Calculated properties

According to r²SCAN, a Zn atom (with a share of the trapped electrons; neighbours O at 2.07, 2.09 and 2.11 Å; nearest metal Zn at 2.79 Å; 1.62 Å from the defect) at an O vacancy (charge 0; the missing O was bonded to 1 In and 3 Zn; nearest metals Zn at 1.6 Å, In at 1.7 Å, Zn at 1.8 Å, Zn at 2.8 Å and Zn at 3.3 Å) in am-InGaZnO₄ (remark: a learned potential made the glass; includes a lasting rearrangement of the glass) has an increase in s-electron count within the atomic sphere relative to the same atom without the defect of 0.07.